vdW-DF3-opt1 predicts that intermetallic Y2ZnAl in Amm2 has a mean atomic volume of 23.1 A^3/atom. DFT (PBEsol) predicts that ScYN2 in P4/nmm has a mean atomic volume of 12.8 A^3/atom. Stillinger-Weber (force field) gives Hg2STe in P-4m2 a mean atomic volume of 29.1 A^3/atom. PET-OMAD-S (machine-learned potential) gives intermetallic V2MoRu in Fm-3m a mean atomic volume of 13.5 A^3/atom. revTPSS gives ordered YSc0.5In0.5N2 in Pmm2 a mean atomic volume of 13.4 A^3/atom. rigid-ion Morse (force field) gives ordered Mg0.5Zn0.5O in P3m1 (biaxially strained by -1% in the (0001) plane) a mean atomic volume of 11.8 A^3/atom. MACE-MPA-0 (machine-learned potential) predicts that In3GaSbAs3 in R3m has a mean atomic volume of 29.7 A^3/atom. HSE06 hybrid DFT gives ordered In0.6Al0.4Sb in R3m a mean atomic volume of 32.7 A^3/atom.